| crystal | system | theory | remark | result |
|---|---|---|---|---|
| low-density amorphous InGaZnO₄ (5.24 g/cm³) | O atom (neighbours Ga at 1.83 Å (which has 4 O), Ga at 1.89 Å (5 O), Ga at 1.95 Å (5 O)), pristine structure from quench run 1 | HSE06 ΔSCF on r2SCAN geometries | not checked against measurements; a learned potential made the glass | E_B(O 1s) − ⟨E_B(O 1s, defect-free film)⟩ 0.23 eV |
| a-SiO₂ with a surface OH coverage of 4.1 per nm² | tris(cyclopentadienyl)lanthanum adsorbed, 1.45 nm² supercell | transition-state theory on optB88-vdW//r2SCAN+rVV10 | not checked against measurements; one patch of a glass that a learned potential made; the slab has a lower form | E_a(molecular desorption, 250 °C) in the Arrhenius rate law 1.64 eV; log10(k_des/s⁻¹) for molecular desorption at 150 °C -1.6; log10(k_des/s⁻¹) for molecular desorption at 250 °C 2.2; log10(k_des/s⁻¹) for molecular desorption at 350 °C 4.7; log10(k_des/s⁻¹) for molecular desorption at 450 °C 6.5 |
| CH₃CNCH₃* + O* → CH₃NCCH₂* + OH* on Ru(10-11) | - | RPBE//rev-vdW-DF2 | - | activation barrier with respect to the separately adsorbed reactants 1.34 eV |